DFT results

1. reaction Ru(C2H5)Cp(CO)2* → Ru(CH3CH)Cp(CO)2* + H* on Ru(10-11): harmonic transition-state theory on RPBE//rev-vdW-DF2 decadic logarithm of the forward rate coefficient in s⁻¹ at 200 °C 9.4, decadic logarithm of the forward rate coefficient in s⁻¹ at 300 °C 10.1, decadic logarithm of the forward rate coefficient in s⁻¹ at 400 °C 10.6, log10(k_rev/s⁻¹) at 300 °C, per site at unit coverages -2.6, base-10 logarithm of the reactive sticking coefficient at 300 °C -3.7
2. C₂H₆* dissociation to C₂H₅* + H* on the CoSi₂(110) surface exposing both Co and Si: RPBE//rev-vdW-DF2 transition-state energy relative to the gas-phase reactant 1.28 eV
3. amorphous HfO2 with 6.7 OH per nm², reaction O-H* + Hf(MeCp)2Me(OMe) → O-Hf(MeCp)2(OMe)* + CH4 (Hf(MeCp)2Me(OMe) = methoxo(methyl)bis(methylcyclopentadienyl)hafnium) at a full inhibitor layer of acetylacetone (enol) (bound by Hacac + OH* → C5H7O2* + H2O; 3.3 per nm²), 1.19 nm² cell, gas at 10 Pa: transition-state theory on ωB97M-V//r²SCAN+rVV10 (remark: not checked against measurements; a higher saddle may lie on the way; a spectator ligand has slipped on or left its metal; a surface atom is drawn up, over an unknown barrier; an unconfirmed saddle; one patch of a glass that a learned potential made; the separated products may be too high; with estimated vibrations) log10 of the site-normalized net reaction rate in s⁻¹ at 150 °C, with competing channels neglected -30.6, log10 of the site-normalized net reaction rate in s⁻¹ at 250 °C, with competing channels neglected -25.7, log10 of the site-normalized net reaction rate in s⁻¹ at 350 °C, with competing channels neglected -22.3
4. a-SiO₂ (4.1 OH/nm²), reaction [C5H13O2Si]* + Ru(chd)(CO)3 → [C5H13O2Si]Ru(chd)(CO)2* + CO (Ru(chd)(CO)3 = tricarbonyl(1,3-cyclohexadiene)ruthenium) at a full inhibitor layer of trimethoxy(propyl)silane (bound by Si(nPr)(OMe)3 + H* → SiC5H13O2* + CH4O; 2.8 per nm²), less one molecule per cell,, cell footprint 1.45 nm², gas pressure set to 10 Pa: transition-state theory on r²SCAN+rVV10 (remark: not checked against measurements; an unconfirmed saddle; one patch of a glass that a learned potential made; the slab has a lower form; with estimated vibrations) log10(A / s⁻¹) for the reaction from the adsorbed state at 250 °C 12.6, common logarithm of the forward reaction rate coefficient (per second, from the adsorbed state) at 250 °C -5.3
5. H/Si(110) surface, H-covered everywhere but the reaction site, reaction BH3(g) → BH2* + H* (dissociative adsorption) at two bonded surface atoms (bare Si and bare Si), 1.25 nm² slab cell: HSE06-D3(BJ)//r²SCAN+rVV10 with a CCSD(T) cluster correction (remark: r2SCAN+rVV10 missed its lab check on barriers; a higher saddle may lie on the way; the saddle covers only a later part of the step) Ea (relative to the path's starting point) -0.01 eV, ETS relative to separated reactants -1.71 eV, reverse barrier height Eb,rev 0.40 eV
6. (0001)-oriented β-Si₃N₄ with 6.0 NH₂ and 6.0 NH surface species per nm², band of the rock of CH3 bonded to C (mixed with the rock of CH2 bonded to C and N; the 3rd highest in wavenumber of 3 such; 2 modes per cell) at the reacting site after the step N-H* + Hf(NEtMe)4 → N-Hf(NEtMe)3* + HNEtMe, lateral cell size 1.5 nm²: rev-vdW-DF2 (remark: not checked against measurements; the product may have lower forms) infrared intensity I⊥ (per cell, field perpendicular to the surface plane) 12 km/mol
7. Σ85 (13 1 0)[001] symmetric tilt grain boundary in bcc Mo: r2SCAN (remark: may depend on the cell's size) site-to-nucleus distance of the largest interstitial site 2.36 angstrom
8. amorphous form of InGaZnO₄, O atom (bonded to 2 Ga and 1 Zn; 3.94 Å from the defect) at an O vacancy holding one H (charge +1; as H on metal; the missing O was bonded to 2 In and 1 Ga; nearest metals Ga at 1.8 Å, In at 2.2 Å, In at 3.0 Å, Ga at 3.7 Å and Ga at 3.7 Å): r2SCAN (remark: not checked against measurements; a learned potential made the glass; without the cell's charged background, about 0.2 eV higher per unit of positive charge; with the core hole its sign may differ) initial-state chemical shift of the O 1s binding energy from its mean in the defect-free film -0.16 eV, change in the atom's initial-state O 1s binding energy on introducing the defect 0.08 eV